DFT results

We ran SOGGA on a neutral Mg vacancy in Mg2InN (space group R-3m) (28-atom cell, from the pure elements) (remark: doubtful: it includes the strain energy of another functional's geometry) and found that its formation energy is 3.17 eV. We ran PBEsol on the point defect O$_\text{i}^{×}$ in CsTiO$_6$I (space group P312) (relative to the pure elements, supercell of 27 atoms) and found that its formation energy is 0.66 eV. When the point defect V$_\text{Ta}^{×}$ (site 1 of 3) in Ta$_5$NbRu$_6$ (space group C2/m) (relative to the pure elements, supercell of 24 atoms) is calculated with AM05 (remark: doubtful: it includes the strain energy of another functional's geometry), the formation energy is 3.87 eV. When a neutral Te vacancy (4-fold site) in CsLaCdTe3 (space group Cmcm) (36-atom cell, from the pure elements) is calculated with WC (remark: doubtful: it includes the strain energy of another functional's geometry), the formation energy is 2.70 eV. We ran PBEsol on a neutral C vacancy defect (VC) in yttrium manganese gallium carbide (YMn2Ga2C) (space group #123) (24-atom cell, from the pure elements) and found that its formation energy is 1.32 eV. We ran MACE-MPA-0 (machine-learned potential) on the point defect V$_\text{Pt}^{×}$ (site 3 of 3) in SnPt$_3$SSe$_7$ (space group P3m1) (relative to the pure elements, supercell of 48 atoms) (remark: doubtful: it includes the strain energy of another functional's geometry) and found that its formation energy is 2.35 eV. When a neutral La vacancy (next to 2 As and 4 Se) in La2AsSe (space group Pmmn) (32-atom cell, from the pure elements) is calculated with PET-OMat-S (machine-learned potential), the formation energy is 2.85 eV. We ran r2SCAN+D3(BJ) on a neutral Te vacancy (site 3 of 9) in InSb5Te9 (space group P1) (30-atom cell, from the pure elements) and found that its formation energy is 1.87 eV. When a neutral Sn vacancy (site 2 of 3) in Sn3Si7 (space group Imm2) (30-atom cell, Sn-rich) is calculated with PBEsol, the formation energy is 0.88 eV. When a neutral H interstitial in Ca2RhPt3 (space group R-3m) (24-atom cell, from the pure elements) is calculated with r2SCAN+SOC (remark: doubtful: it includes the strain energy of another functional's geometry), the formation energy is 0.29 eV. We ran HSE06 on the point defect V$_\text{Si}^{×}$ (next to 8 Mo and 2 Ta) in TaMo$_4$Si$_3$ (space group C2/c) (relative to the pure elements, supercell of 32 atoms) (remark: doubtful: it includes the strain energy of another functional's geometry) and found that its formation energy is 3.36 eV. We ran PET-MAD-S 1.6 (machine-learned potential) on the point defect V$_\text{Cs}^{×}$ in CsAuTe$_2$Se (space group C2/c) (relative to the pure elements, supercell of 40 atoms) and found that its formation energy is 3.09 eV. We ran PBEsol on the point defect V$_\text{O}^{×}$ (4-fold site) in KBO$_2$ (space group R-3c) (relative to the pure elements, supercell of 48 atoms) and found that its formation energy is 5.54 eV. When the point defect In$_\text{Se}^{×}$ in In$_4$Sb$_3$Se (space group I-42m) (relative to the pure elements, supercell of 32 atoms) is calculated with r2SCAN, the formation energy is 0.19 eV. We ran PET-OMat-S (machine-learned potential) on the point defect V$_\text{Sr}^{×}$ in SrMg$_2$PtGe (space group I4mm) (relative to the pure elements, supercell of 25 atoms) and found that its formation energy is 2.92 eV. We ran PBEsol on a neutral Zn vacancy in ZnN2O6 (space group Pa-3) (36-atom cell, from the pure elements) and found that its formation energy is 5.40 eV.